Simulation summary

| Formula | Symmetry | System | Functional | Remark | Result |
|---|---|---|---|---|---|
| YAG (Y3Al5O12) | Ia-3d | Mo on Y's site | DD-RSH-CAM | less sure for a partly filled d or f shell; the host's gap may be too wide | (0/−1) thermodynamic transition level above the valence band edge 6.21 eV; (0/−1) thermodynamic transition level below the conduction band edge 1.88 eV |
| SiI2 adsorbed on Cu(111) | - | - | optB88-vdW//rev-vdW-DF2 | the same calculation in rev-vdW-DF2 missed its lab check on binding energies; some starts fell apart, so it may be short-lived | adsorption Gibbs free energy ΔG_ads(T, p) at T = 200 °C and p = 10 Pa, harmonic approximation -0.90 eV; adsorption Gibbs free energy ΔG_ads(T, p) at T = 300 °C and p = 10 Pa, harmonic approximation -0.64 eV; adsorption Gibbs free energy ΔG_ads(T, p) at T = 400 °C and p = 10 Pa, harmonic approximation -0.38 eV |
| GaCl3 adsorbed at the bare (010) face of β-Ga2O3 | - | non-dissociative adsorption, θ = 0.73 nm⁻² | r2SCAN+rVV10 | not checked against measurements; counts from the monomer, though the vapour can be largely dimers; the surface is metastable, as it has a lower form; at best metastable, as a reacted form is lower in r2SCAN+rVV10 | adsorption energy (negative if bound) -2.91 eV |
| Ta(N(CH3)2)4(NH3) adsorbed on N-terminated ε-TaN(10-11) | - | - | r2SCAN+rVV10//rev-vdW-DF2 | the same calculation in rev-vdW-DF2 missed its lab check; some starts fell apart, so it may be short-lived | E_form using solid Ta and CH4, NH3 and H2 gases as references 3.74 eV |
| CH3C(CH)N* on Co(0001) | - | - | RPBE//rev-vdW-DF2 | the same calculation in rev-vdW-DF2 missed its lab check | formation energy taking CH4(g), NH3(g) and H2(g) as reference states 4.33 eV |
| monoclinic β polymorph of Ga2O3 (C2/m) with Ga-site Sn doping (site fraction 4.17%, dopant density 1.6×10²¹/cm³) | - | periodic neutral impurity centers of C_1h symmetry, 6 O in the first coordination shell, pristine r2SCAN lattice vectors, non-SOC calculation | LAK on r2SCAN geometries | not checked against measurements | number of conduction-band electrons per donor 1 |
| 5-layer stack of WSe2 in AbA BcB AbA BaB CbC stacking | - | stacking order: bottom → top, anions: uppercase | r2SCAN+rVV10 | not checked against measurements | interlayer binding energy E_b per interface 22.05 meV Å⁻²; electrostatic potential jump from the vacuum below to the vacuum above 48.6 mV; vertical 2D polarization (up is positive) 0.430 pC/m |
| w-GaN:B with B at 20.8% of cation sites | - | unstressed, disorder represented by a single Ga38B10N48 quasirandom cell | DFT (LDA) | not checked against measurements | a 3.019 Å; c-axis lattice parameter 4.968 Å |